Computed values

Crystal, Space group, Case, Functional, Remark, Result
rutile TiO2, P42/mnm, "H on O's site, with the pure elements as reservoirs", HSE06 hybrid DFT, not checked against measurements, "E_form (EF at midgap) 2.74 eV; thermodynamically stable charge state at EF = E_VBM + Eg/2 1 e; E_f(q = +1, EF = E_VBM) 1.04 eV; E_f(q = 0, EF = E_VBM) 4.15 eV"
α-GaN, -, "manganese interstitial defect (Mnᵢ), chemical potentials referenced to the elemental phases", HSE06 hybrid DFT, a lower state may be missing; a hybrid suits this metal reservoir poorly; not checked against measurements, "E_form (EF at midgap) 3.44 eV; thermodynamically stable charge state at EF = E_VBM + Eg/2 2 e; E_f(q = +2, EF = E_VBM) 0.23 eV; E_f(q = +1, EF = E_VBM) 2.83 eV"
cubic AlAs, -, "tantalum interstitial defect (Taᵢ), chemical potentials referenced to the elemental phases", HSE06 hybrid DFT, a lower state may be missing; a hybrid suits this metal reservoir poorly; not checked against measurements, "E_form (EF at midgap) 3.46 eV; thermodynamically stable charge state at EF = E_VBM + Eg/2 2 e; E_f(q = +2, EF = E_VBM) 1.37 eV; E_f(q = +1, EF = E_VBM) 2.49 eV; E_f(q = 0, EF = E_VBM) 4.10 eV"
2H-MoS₂, -, "substitutional tungsten on the molybdenum site (W_Mo), chemical potentials referenced to the elemental phases", r2SCAN+rVV10 with HSE06 band edges, not checked against measurements, E_form (EF at midgap) 0.21 eV; thermodynamically stable charge state at EF = E_VBM + Eg/2 0.00 e
zincite (ZnO), -, "gold interstitial defect (Auᵢ), chemical potentials referenced to the elemental phases", HSE06 hybrid DFT, a lower state may be missing; not checked against measurements, "E_form (EF at midgap) 3.73 eV; thermodynamically stable charge state at EF = E_VBM + Eg/2 1 e; E_f(q = +1, EF = E_VBM) 2.46 eV"
hexagonal InN, -, "substitutional carbon on the indium site (C_In), chemical potentials referenced to the elemental phases", HSE06 hybrid DFT, an unsure finite-size correction; not checked against measurements, "E_form (EF at midgap) 2.87 eV; thermodynamically stable charge state at EF = E_VBM + Eg/2 1 e; E_f(q = +1, EF = E_VBM) 2.53 eV"
2H-AlN, -, "substitutional phosphorus on the nitrogen site (P_N), chemical potentials referenced to the elemental phases", HSE06 hybrid DFT, not checked against measurements, "E_form (EF at midgap) 4.22 eV; thermodynamically stable charge state at EF = E_VBM + Eg/2 0.00 e; E_f(q = +2, EF = E_VBM) 2.73 eV; E_f(q = +1, EF = E_VBM) 3.29 eV; E_f(q = 0, EF = E_VBM) 4.22 eV"
GeSi₃, #115, "substitutional iron on the silicon site (Fe_Si), ordered alloy, host site 2g (neighbors: 2 × Si, 2 × Ge, ⟨d⟩ = 2.38 Å), μi = μi(pure element)", HSE06 hybrid DFT, a hybrid suits this metal reservoir poorly; not checked against measurements, "E_form (EF at midgap) 2.24 eV; thermodynamically stable charge state at EF = E_VBM + Eg/2 -1 e; E_f(q = 0, EF = E_VBM) 2.35 eV; E_f(q = -1, EF = E_VBM) 2.70 eV"